Calculations on VCuZn₂ in P4/mmm with PET-OMat-S (machine-learned potential) (remark: not the ground state) yield a bulk modulus B of 114 GPa.

With DFT-PBEsol, we obtain for Mn₂Co₅ in R3̄m an average volume per atom of 10.3 Å3/atom.